First-principles data

CoPtNi5 (R3m)
functional: EAM (force field)
K0: 179 GPa